First-principles data

- ZnScAlO4 (space group R3m), Co on Zn's site: r2SCAN, against HSE06's band edges defect's donor level, below the conduction-band bottom 3.16 eV, defect's acceptor level, above the valence-band top 5.00 eV, depth of Co's deepest level 1.93 eV
- Rb2WSe4 (space group Pnma), H at an interstitial site: r2SCAN, against HSE06's band edges defect's donor level, below the conduction-band bottom 0.80 eV, defect's acceptor level, above the valence-band top 1.68 eV, defect's deepest level, from the nearer band edge 0.80 eV
- Ho2Si2O7 (space group P21/c), F on O's site: r2SCAN, against HSE06's band edges (remark: 4f levels left out) defect's donor level, below the conduction-band bottom 2.15 eV, defect's acceptor level, above the valence-band top 4.73 eV, depth of F's deepest level 2.15 eV
- chalcopyrite ZnSiP2 (space group I-42d), H at an interstitial site: r2SCAN, against HSE06's band edges defect's donor level, below the conduction-band bottom 0.64 eV, defect's deepest level, from the nearer band edge 0.64 eV, defect's acceptor level, above the valence-band top 1.35 eV, formation energy of interstitial H⁺ at the valence-band top 0.71 eV
- Cu3Hg2Be2Ga3Te10 (space group C2), interstitial H: r2SCAN+rVV10, against HSE06's band edges defect's donor level, below the conduction-band bottom 0.84 eV, defect's acceptor level, above the valence-band top 0.52 eV, defect's deepest level, from the nearer band edge 0.52 eV, formation energy of interstitial H⁺ at the valence-band top 1.37 eV
- CaMgO2 (space group Pmmn), Cu at an interstitial site: r2SCAN, against HSE06's band edges defect's donor level, below the conduction-band bottom 0.68 eV, defect's deepest level, from the nearer band edge 1.26 eV, defect's acceptor level, above the valence-band top 5.28 eV
- CaMg3Se4 (space group P-3m1), As replacing Se: r2SCAN, against HSE06's band edges defect's donor level, below the conduction-band bottom 2.57 eV, dopant acceptor level above the valence-band top 0.90 eV, defect's deepest level, from the nearer band edge 0.90 eV
- YSc2AlO6 (space group Cmc21), interstitial Cu: r2SCAN, against HSE06's band edges defect's donor level, below the conduction-band bottom 1.08 eV, defect's acceptor level, above the valence-band top 4.99 eV, defect's deepest level, from the nearer band edge 2.11 eV
- BeAl2SiN4 (space group Pmn21), interstitial Co: r2SCAN, against HSE06's band edges defect's donor level, below the conduction-band bottom 2.64 eV, defect's acceptor level, above the valence-band top 4.48 eV, defect's deepest level, from the nearer band edge 2.64 eV
- NiSi5P4 (space group I-4), H at an interstitial site: r2SCAN+rVV10, against HSE06's band edges defect's donor level, below the conduction-band bottom 0.14 eV, defect's acceptor level, above the valence-band top 0.60 eV, defect's deepest level, from the nearer band edge 0.14 eV, formation energy of interstitial H⁺ at the valence-band top 0.96 eV
- ordered CdSe0.75S0.25 (space group P-43m), Cl replacing S: a hydrogen-like model (on r2SCAN's band mass) (remark: a hydrogen-like estimate) defect's donor level, below the conduction-band bottom 0.02 eV, defect's deepest level, from the nearer band edge 0.02 eV
- Ga3BAs4 (space group I-42m), H at an interstitial site: r2SCAN, against HSE06's band edges defect's donor level, below the conduction-band bottom 1.15 eV, defect's acceptor level, above the valence-band top 0.44 eV, defect's deepest level, from the nearer band edge 0.44 eV, formation energy of interstitial H⁺ at the valence-band top 1.56 eV
- MoTe2O7 (space group P21/c), K at an interstitial site: r2SCAN, against HSE06's band edges defect's donor level, below the conduction-band bottom 1.08 eV, defect's deepest level, from the nearer band edge 1.08 eV
- Cu3ScS3 (space group P-31m), H at an interstitial site: r2SCAN, against HSE06's band edges defect's donor level, below the conduction-band bottom 0.78 eV, defect's deepest level, from the nearer band edge 0.78 eV, defect's acceptor level, above the valence-band top 1.21 eV, formation energy of interstitial H⁺ at the valence-band top 0.97 eV
- LiZn10GaGe8Se16S12 (space group C2), As replacing Se: r2SCAN+rVV10, against HSE06's band edges defect's donor level, below the conduction-band bottom 2.14 eV, defect's acceptor level, above the valence-band top 1.31 eV, defect's deepest level, from the nearer band edge 1.31 eV, peak energy of the acceptor's emission 0.96 eV, defect's classical barrier to capture 0.49 eV
- ZnBe4Te5 (space group I-4), interstitial H: r2SCAN+rVV10, against HSE06's band edges defect's donor level, below the conduction-band bottom 1.91 eV, defect's acceptor level, above the valence-band top 0.85 eV, defect's deepest level, from the nearer band edge 0.85 eV, formation energy of interstitial H⁺ at the valence-band top 1.46 eV